Compound; Symmetry; System; Functional; Remark; Result
NaNiVF6; P42nm; -; PBE+U; -; "length of lattice vector a 4.863 Å; unit-cell parameter c 9.577 Å"
rhombohedral NiCoSi4; R-3m; -1% biaxial strain in the (0001) plane; r2SCAN meta-GGA; -; computed bandgap 0.00 eV
monoclinic NiPd2PtSi4; Pm; -; r2SCAN meta-GGA; doubtful: it includes the strain energy of another functional's geometry; enthalpy of formation -0.53 eV per atom
rhombohedral AlAuAsCl; R3m; -; SevenNet-0 (machine-learned potential); -; volume 24.8 Å^3/atom
YLuO3; P-3m1; on the lattice of LaLuO3; GGA-PBE; doubtful; hole effective mass (harmonic mean over directions) 1.152 m₀
rhombohedral Cr2OSe; R-3m; -; GGA-PBE; -; net magnetization 1.87 μ_B/atom
rhombohedral In8P7As; R3; -3.6% uniaxial strain along [0001]; r2SCAN meta-GGA; -; "strain energy 9.528 meV atom⁻¹; σ (uniaxial, tension positive) -3.495 GPa"
PtSeTe; -; two-dimensional (2D) nanosheet, +0.5% biaxial strain in its plane; PBE+SOC; -; average DOS within approximately ±0.2 eV of the Fermi level 0.338 states/eV per atom
monoclinic PdNi2PtGe2Si2; Pm; -; GGA-PBEsol; -; enthalpy of formation -0.52 eV per atom
tetragonal TiRb3F7; P4/mbm; -0.5% biaxial strain in the (001) plane; GGA-PBE; -; "strain energy 0.268 meV atom⁻¹; half-trace of the in-plane stress tensor (compression negative) -0.166 GPa"
YInAl2N4; P2/m; -; SevenNet-l3i5 (machine-learned potential); -; volume 11.1 Å^3/atom
RuNbO4; Cmmm; +2.4% uniaxial strain along [100]; DFT-LDA; -; computed bandgap 0.00 eV
h-magnesium monoxide; -; at 8 GPa; SevenNet-0 (machine-learned potential); -; minimum optical phonon frequency ω_min at the Γ point (imaginary modes negative) 278.9 1/cm
BePbCTe; I212121; -; r2SCAN meta-GGA; -; enthalpy of formation 0.54 eV per atom
tetragonal NiPt2Fe; P4/mmm; +2.25% shear strain between [100] and [001]; revPBE; -; net magnetization 1.20 μ_B/atom
CuPt-type GaInAs2; -; +1% biaxial strain in the (0001) plane; GGA-PBEsol; -; "strain energy 1.872 meV atom⁻¹; half-trace of the in-plane stress tensor (compression negative) 1.225 GPa"